* gaseous MoF5Cl, name: chloropentafluoromolybdenum: ωB97M-V//ωB97X-D3(BJ) (remark: not checked against measurements) VIE 12.82 eV, ionization energy (adiabatic) 11.46 eV, EA (vertical) 4.10 eV, EA_ad 4.54 eV, VDE of the anion 4.92 eV
* gaseous [LiI]2, name: lithium iodide dimer: B2GP-PLYP-D3(BJ)//ωB97X-D3(BJ) (remark: not checked against measurements) VIE 9.02 eV, adiabatic IP (cation undergoes rearrangement) 8.31 eV, EA (vertical) 0.18 eV, adiabatic electron affinity (AEA) for forming the rearranged anion 0.34 eV, vertical detachment energy of the rearranged anion 1.51 eV
* gaseous ZnCl2(OH2), name: aquadichlorozinc: CCSD(T)//ωB97X-D3(BJ) (remark: not checked against measurements) VIE 11.11 eV, ionization energy (adiabatic) 10.49 eV, EA (vertical) 0.27 eV, EA (adiabatic, anion made up of loosely associated fragments) 0.91 eV, anion VDE (anion is a weakly bound complex of fragments) 2.82 eV
* gaseous Zr(NHMe)(OMe)3, name: trimethoxo(methylamido)zirconium: B2GP-PLYP-D3(BJ)//ωB97X-D3(BJ) (remark: not checked against measurements) VIE 8.14 eV, ionization energy (adiabatic) 7.46 eV
* gaseous AlI2, name: aluminium diiodide: PBE0-D3(BJ)//ωB97X-D3(BJ) (remark: not checked against measurements) VIE 8.02 eV, EA (vertical) 1.89 eV, EA_ad 2.54 eV, VDE of the anion 2.90 eV
* gaseous Mg(SMe)2, name: bis(methanethiolato)magnesium: CCSD(T)//ωB97X-D3(BJ) (remark: not checked against measurements) VIE 8.83 eV, ionization energy (adiabatic) 8.55 eV, EA (vertical) 0.16 eV, EA_ad 0.92 eV, VDE of the anion 1.59 eV
* gaseous SiCpCl3, name: trichloro(cyclopentadienyl)silane: ωB97M-V//ωB97X-D3(BJ) (remark: not checked against measurements) VIE 8.74 eV, ionization energy (adiabatic) 8.40 eV, EA_ad 0.38 eV, VDE of the anion 2.47 eV
* gaseous MoCpH(CO)2, name: dicarbonyl(cyclopentadienyl)hydridomolybdenum: B2GP-PLYP-D3(BJ)//ωB97X-D3(BJ) (remark: not checked against measurements; a ground state's spin is unsure) VIE 7.56 eV, ionization energy (adiabatic) 7.27 eV, EA (vertical) 1.45 eV, EA_ad 1.93 eV
* gaseous SnCl2(NMe3), name: dichloro(trimethylamine)tin: r²SCAN-D4//ωB97X-D3(BJ) (remark: not checked against measurements) VIE 8.57 eV, ionization energy (adiabatic) 8.20 eV, EA (adiabatic, anion made up of loosely associated fragments) 0.72 eV, anion VDE (anion is a weakly bound complex of fragments) 1.92 eV
* gaseous SiFCl, name: chlorofluorosilylene: PBE0-D3(BJ)//ωB97X-D3(BJ) VIE 10.39 eV, ionization energy (adiabatic) 9.96 eV
* gaseous In(OEt)3, name: triethoxoindium: r²SCAN-D4//ωB97X-D3(BJ) (remark: not checked against measurements) VIE 8.65 eV, ionization energy (adiabatic) 8.34 eV, EA_ad 1.60 eV, VDE of the anion 2.63 eV
* gaseous InF2Cl, name: chlorodifluoroindium: PBE0-D3(BJ)//ωB97X-D3(BJ) (remark: not checked against measurements) VIE 12.39 eV, ionization energy (adiabatic) 11.67 eV, EA (vertical) 1.36 eV, EA_ad 2.46 eV, VDE of the anion 3.52 eV
* gaseous InMe(NEtMe), name: (ethylmethylamido)(methyl)indium: ωB97M-V//ωB97X-D3(BJ) (remark: not checked against measurements) VIE 7.10 eV, ionization energy (adiabatic) 5.88 eV, EA (vertical) 1.09 eV, EA_ad 1.60 eV, VDE of the anion 1.89 eV
* gaseous InCl(NEt2), name: chloro(diethylamido)indium: PBE0-D3(BJ)//ωB97X-D3(BJ) (remark: not checked against measurements) VIE 8.15 eV, EA (vertical) 1.36 eV, EA_ad 2.34 eV, VDE of the anion 2.86 eV
* gaseous Al(OEt), name: ethoxoaluminium: r²SCAN-D4//ωB97X-D3(BJ) (remark: not checked against measurements) VIE 8.52 eV, ionization energy (adiabatic) 8.40 eV
* gaseous GaMe(OiPr), name: isopropoxo(methyl)gallium: B2GP-PLYP-D3(BJ)//ωB97X-D3(BJ) (remark: not checked against measurements) VIE 7.28 eV, ionization energy (adiabatic) 6.29 eV, EA (vertical) 0.90 eV, EA_ad 1.45 eV, VDE of the anion 1.74 eV